First-principles data

r2SCAN+rVV10 run on clean TiN(100) surface, reaction HfCp(OMe)3 → C8H13HfO3* + H* (by C-H scission, with the H going to the surface's N; HfCp(OMe)3 = (cyclopentadienyl)trimethoxohafnium), surface cell area 1.16 nm² (remark: crowded by its periodic images) finished: d_TS(H–N) of the bond formed in the reaction = 1.21 angstrom, C–H separation at the saddle point for the bond that breaks = 1.59 angstrom, lower bound on ν_imag of the transition state = 979 cm⁻¹
r2SCAN+rVV10 run on amorphous Si3N4 surface with 4.3 NH2 nm⁻² and 4.3 NH nm⁻², reaction NH2* + EtOH → OEt* + NH3 (EtOH = ethanol), surface cell area 1.16 nm² (remark: one patch of a glass that a learned potential made; the slab has a lower form) finished: d_TS(H–N) of the bond formed in the reaction = 1.11 angstrom, d_TS(Si–O) of the bond formed in the reaction = 2.59 angstrom, O–H separation at the saddle point for the bond that breaks = 1.48 angstrom, lower bound on ν_imag of the transition state = 187 cm⁻¹
r2SCAN+rVV10 run on amorphous SiO2 with 4.1 OH per nm², reaction O-H* + (O)2Hf(C5H5)(NMe2)* → (O)3Hf(C5H5)* + HNMe2 (later ligand exchange; following O-H* + HfCp(NMe2)3 → O-Hf(C5H5)(NMe2)2* + HNMe2 and then O-H* + O-Hf(C5H5)(NMe2)2* → (O)2Hf(C5H5)(NMe2)* + HNMe2; the grafted Hf is bonded to two O of the surface), 1.45 nm² cell (remark: one patch of a glass that a learned potential made) finished: d(H–N) at the TS (bond formed) = 1.58 angstrom, d(Hf–O) at the TS (bond formed) = 2.30 angstrom, R(O-H) in the transition-state geometry, bond broken = 1.25 angstrom, R(Hf-N) in the transition-state geometry, bond broken = 2.15 angstrom, lower bound on the magnitude of the imaginary frequency at the transition state = 1520 cm⁻¹